DFT results

Q: What does r2SCAN+rVV10 give for the band of the C-H stretch of CH3 bonded to Mo (one mode per cell) at the reacting site after the step O-MoCl4* + AlMe3 → O-MoMeCl3* + AlMe2Cl (earlier: MoCl5 binds at O-H and loses Cl as HCl) on OH-terminated α-cristobalite SiO₂(101) with 4.9 single Si-OH groups per nm² (1.6 nm² cell) (remark: such values missed their lab check in r2SCAN+rVV10; the product may have lower forms)?
A: The harmonic wavenumber is 3100 cm-1, the anharmonic wavenumber (Morse estimate) is 2974 cm-1 and the harmonic wavenumber with D in place of H is 2286 cm-1.